TlSn2Te3 (space group Immm), (103) surface
functional: r2SCAN+rVV10
vacuum work function: 4.70 eV

ZrSc4O(201) (space group C2/c)
functional: r2SCAN meta-GGA
vacuum work function: 3.13 eV